First-principles data

| formula | symmetry | case | functional | remark | D(E) averaged from about 0.2 eV below to about 0.2 eV above EF [states/eV per atom] |
|---|---|---|---|---|---|
| (11-20) Ba2NiZn surface | #160 | film thickness 6.5 Å | DFT-PBEsol | - | 0.939 |
| (110) Y2CoAg surface | #123 | film thickness 9.5 Å | DFT (r2SCAN) | doubtful | 0.704 |
| Sc5Ru4Au | P4/mmm | (110) surface, 9.1 Å film | r²SCAN+SOC | - | 0.768 |
| TaRu3Ge2 | - | thin film exposing the (101) face, approximately 11 Å thick, indexed in the ordered unit cell, with Pd on the outermost Ru sites | DFT (r2SCAN) | - | 0.491 |